cubic Li$_{3}$As (Pm$\bar{3}$m), (111) face, 11.4 Å slab
functional: GGA-PBEsol
surface energy σ: 0.53 J/m²

costibite CoSbS (Pmn21), (010) surface, 9.6 Å film
functional: GGA-PBE
surface energy σ: 1.16 J/m²

cubic Li$_{2}$O (Fm$\bar{3}$m), (111) face, 8.0 Å slab
functional: MACE-MPA-0 (machine-learned potential)
surface energy σ: 0.44 J/m²

monoclinic BaLa$_{2}$HfO$_{6}$ (P2$_{1}$/c), (001) face, 4.4 Å slab
functional: GGA-PBEsol
surface energy σ: 1.26 J/m²

orthorhombic KNa$_{2}$AuO$_{2}$ (Pnnm), (001) face, 7.9 Å slab
functional: PBE+D3
remark: doubtful: it includes the strain energy of another functional's geometry
surface energy σ: 0.75 J/m²

cubic OsRhAl$_{2}$ (Fm$\bar{3}$m), (110) face, 12.7 Å slab
functional: r2SCAN+SOC
remark: doubtful: it includes the strain energy of another functional's geometry
surface energy σ: 2.53 J/m²

β-NiAs$_{2}$, (100) face, 9.5 Å slab
functional: GGA-PBE
remark: doubtful: it includes the strain energy of another functional's geometry
surface energy σ: 1.18 J/m²

GaAl2P2As (P3m1), (11-20) surface, 7.8 Å film
functional: GGA-PBE
remark: doubtful: it includes the strain energy of another functional's geometry
surface energy σ: 0.80 J/m²